Computed values

transition-state theory on rev-vdW-DF2//r²SCAN+rVV10 (no better than guessing on published processes) gives the initial uptake of trichloro(cyclopentadienyl)hafnium after the inhibitor (dimethylamino)trimethylsilane (100 Pa; a layer with a one-molecule gap in each cell wherever it stays) on bare copper(111) versus amorphous HfO2, OH coverage 6.7 nm⁻² (precursor gas at 10 Pa) (remark: this method missed its lab check on sticking probabilities; first steps on ideal surfaces, not a film's selectivity; one patch of a glass that a learned potential made; the limits are for a further step that takes 1 s or no time; this approach missed its lab check on selectivity; uptake on HfO2 is rough) a log10 uptake-rate ratio, Cu(111) over HfO2, at 150 °C (lower bound) of -2.8, a log10 uptake-rate ratio, Cu(111) over HfO2, at 250 °C (lower bound) of -4.5, an upper end of the range of log10(rate on Cu(111) / rate on HfO2) for uptake at 150 °C of 6.8 and an upper end of the range of log10(rate on Cu(111) / rate on HfO2) for uptake at 250 °C of 6.0.